Calculations on a hydrogen–vacancy defect pair (Hᵢ–V_O) in HZO (No. 7) (polar orthorhombic phase, Hf and Zr in alternate (001) planes, charge -2, at a 3-fold site of O, C1 symmetry, local vibrational mode: the highest of 2) with DFT-r2SCAN yield a harmonic frequency ω of 1586 cm^-1 and an ω_harm (defect H → D) of 1126 cm^-1.
Calculations on a supported Au_6 cluster on a single layer of MoS₂ (non-reacted adsorption configuration) with r2SCAN+rVV10 (remark: this method missed its lab check; the flat form isn't level) yield an energy of the heaped or upright form less the flat-lying form of -0.11 eV.
With scalar-relativistic ωB97M-V, we obtain for an isolated system of one neutral yttrium atom and one neutral hafnium atom (head-on approach along the lowest potential curve found, at the stated c.m. energy) (remark: not checked against measurements; lacks spin-orbit coupling, which matters here) a minimum internuclear distance at a collision energy of 1 eV of 2.035 Å, a minimum internuclear distance at a collision energy of 3 eV of 1.904 Å, a minimum internuclear distance at a collision energy of 10 eV of 1.697 Å, a minimum internuclear distance at a collision energy of 30 eV of 1.459 Å and a minimum internuclear distance at a collision energy of 100 eV of 1.179 Å.
Calculations on an oxygen–zirconium defect pair (Oᵢ–Zr_Si) in low quartz (silica) (q = +2, S = 1, approximate C1 symmetry) with DD-PBE0 on HSE06 geometries (remark: such values missed their lab check; not corrected for spin contamination) yield a ZFS parameter D (spin-spin only) of 64407 MHz and a spin-spin ZFS parameter abs(ESS) of 367 MHz.